{"formula": "pristine (001) facet of m-HfO2", "case": "C atom (bonded to H, 2 C and Ru; one of 4 alike) of intact adsorbed Ru(EtCp)2, at a coverage of 0.95/nm²", "xc": "r²SCAN on r²SCAN+rVV10 geometries", "remark": "the surface is metastable, as it has a lower form; partly dissociated, with a bond stretched by over 18%; a bond of the surface opens", "C Bader charge (ground state) [e]": -0.04, "Bader charge of C with the core hole (hole charge included) [e]": -1.19, "gain in QTAIM electron population of the adsorbate due to the core hole (exaggerates the charge transfer)": 0.23, "highest minus lowest initial-state C 1s core-level shift (CLS) among like atoms [eV]": 0.19}